DFT results

When an intermediate of the gas-phase protolysis Pt(MeCp)(CH3)3 + HCOOH → Pt(HCOO)(MeCp)(CH3)2 + CH4 (2S + 1 = 1, sole reacting bonds: old Pt-C, new H-C) is calculated with r²SCAN-D4//ωB97X-D3(BJ) (remark: not checked against measurements), the ΔH(298 K) relative to separated reactants is 128.5 kJ mol⁻¹.
When the entrance-channel complex of the gas-phase RhCl(CO)2 + SiH2Cl2 → RhH(SiHCl2)Cl(CO)2 oxidative addition (spin singlet) is calculated with ωB97M-V//ωB97X-D3(BJ) (remark: not checked against measurements), the ΔH(298 K) relative to separated reactants is -77.4 kJ mol⁻¹.
We ran PBE0-D3(BJ)//ωB97X-D3(BJ) on the product complex of the gas-phase oxygen transfer MoO2Cl2 + CO → MoOCl2 + CO2 (singlet) (remark: not checked against measurements; spin-contaminated) and found that its ΔH(298 K) relative to separated reactants is 33.5 kJ mol⁻¹.
We ran r²SCAN-D4//ωB97X-D3(BJ) on the reactant complex of the gas-phase protolysis Ir(MeCp)(cod) + HCl → Ir(cod)Cl + MeCpH (singlet; MeCpH: 1-methylcyclopentadiene, cod: 1,5-cyclooctadiene) (remark: not checked against measurements) and found that its ΔH(298 K) relative to separated reactants is -34.3 kJ mol⁻¹.
When the entrance-channel complex of the gas-phase RhCl(CO) + NH3 → RhH(NH2)Cl(CO) oxidative addition (2S+1 = 3) is calculated with r²SCAN-D4//ωB97X-D3(BJ) (remark: not checked against measurements), the ΔH(298 K) relative to separated reactants is -97.7 kJ mol⁻¹.
We ran r²SCAN-D4//ωB97X-D3(BJ) on the product complex of the gas-phase ligand exchange Sc(N(CH3)2)3 + AlH3 → ScH(N(CH3)2)2 + AlH2(N(CH3)2) (singlet) (remark: not checked against measurements) and found that its ΔH(298 K) relative to separated reactants is -235.5 kJ mol⁻¹.
When the MoCl5·(CH3)3CNH2 adduct preceding gas-phase protolysis to Mo((CH3)3CNH)Cl4 and HCl (spin doublet) is calculated with PBE0-D3(BJ)//ωB97X-D3(BJ) (remark: not checked against measurements), the ΔH(298 K) relative to separated reactants is -114.5 kJ mol⁻¹.
When the reactant complex of the gas-phase reaction HfCpCl3 + Si(OCH3)(OSiH3)3 → Hf(OSi(OSiH3)3)CpCl2 + CH3Cl (singlet; second reactant: a molecular model of a methoxy group; surface modeled: silica) is calculated with PW6B95-D3(BJ)//ωB97X-D3(BJ) (remark: not checked against measurements), the ΔH(298 K) relative to separated reactants is -82.1 kJ mol⁻¹.
We ran PBE0-D3(BJ)//ωB97X-D3(BJ) on the product complex of the gas-phase ligand exchange HfCl4 + Si2H6 → HfHCl3 + SiH3SiH2Cl (singlet) (remark: not checked against measurements) and found that its ΔH(298 K) relative to separated reactants is 83.9 kJ mol⁻¹.
We ran ωB97M-V//ωB97X-D3(BJ) on the product complex of the gas-phase protolysis Al(N(CH3)2)3 + CH3OH → Al(N(CH3)2)2(CH3O) + HN(CH3)2 (spin singlet) (remark: not checked against measurements) and found that its ΔH(298 K) relative to separated reactants is -169.3 kJ mol⁻¹.
When the product complex of the gas-phase silylation Ru(acac)2(CO)2 + Si2H6 → Ru(SiH3)(acac)(CO)2 + SiH3OC(CH3)(CHC(CH3)(O)) (singlet; acac: acetylacetonate) is calculated with PBE0-D3(BJ)//ωB97X-D3(BJ) (remark: not checked against measurements), the ΔH(298 K) relative to separated reactants is -65.8 kJ mol⁻¹.
When an intermediate in the gas-phase ligand-exchange reaction ZnCl2 + Al(C2H5)3 → Zn(C2H5)Cl + Al(C2H5)2Cl (singlet state, old and new bonds both present) is calculated with r²SCAN-D4//ωB97X-D3(BJ) (remark: not checked against measurements), the ΔH(298 K) relative to separated reactants is -113.7 kJ mol⁻¹.
When an intermediate in the gas-phase ligand-exchange reaction In(CH3)3 + AlH(CH3)2 → InH(CH3)2 + Al(CH3)3 (singlet state, old and new bonds both present) is calculated with PBE0-D3(BJ)//ωB97X-D3(BJ) (remark: not checked against measurements), the ΔH(298 K) relative to separated reactants is -108.7 kJ mol⁻¹.
When the encounter complex in the gas-phase protolytic reaction of MoOCl4 with N2H4 yielding MoO(NH2NH)Cl3 and HCl (spin singlet) is calculated with r²SCAN-D4//ωB97X-D3(BJ) (remark: not checked against measurements), the ΔH(298 K) relative to separated reactants is -90.0 kJ mol⁻¹.
We ran PW6B95-D3(BJ)//ωB97X-D3(BJ) on the reactant complex of the gas-phase reaction Hf(N(CH3)2)4 + cyclo[NHSiH2NHSiH2] → Hf(cyclo[NSiH2NHSiH2])(N(CH3)2)3 + HN(CH3)2 (singlet; second reactant: a molecular model of a silazane ring of two Si; surface modeled: silicon nitride) (remark: not checked against measurements; a structure keeps a stray imaginary mode) and found that its ΔH(298 K) relative to separated reactants is -86.4 kJ mol⁻¹.
When the product complex of the gas-phase ligand exchange MoCp2Cl2 + AlH3 → MoHCp2Cl + AlH2Cl (spin singlet) is calculated with PW6B95-D3(BJ)//ωB97X-D3(BJ) (remark: not checked against measurements), the ΔH(298 K) relative to separated reactants is -236.7 kJ mol⁻¹.